Simulation summary

| Crystal | System | Functional | Remark | Layer-resolved density of states at EF for cation layer 7 [per eV per cation] | Layer-resolved density of states at EF for cation layer 8 [per eV per cation] |
|---|---|---|---|---|---|
| orthorhombic (Pca2_1) Hf0.5Zr0.5O2(001) ferroelectric capacitor with Mo(110) electrodes at zero bias | 8 cation planes thick, ordered alloy, bcc Mo strained to fit the film, abrupt single-domain model, polarization counted from cubic fluorite, with Mo in place of all the outermost cations and 1 O added for each outermost cation at its top interface, polarized toward the top interface, planes counted from the interface that the polarization points away from | r2SCAN+rVV10 | not checked against measurements | 0.024 | 1.0 |
| a shorted capacitor of polar (Pca21) Hf0.5Zr0.5O2 (001) on Ti-ended TiN(111) and under Nb-ended NbN(111) | 8 cation planes thick, ordered alloy, rock-salt TiN and rock-salt NbN strained to fit the film, abrupt single-domain model, polarization counted from cubic fluorite, polarized toward the top interface, planes counted from the interface that the polarization points away from | r2SCAN+rVV10 | not checked against measurements; an electrode reconstructed | 0.044 | 0.16 |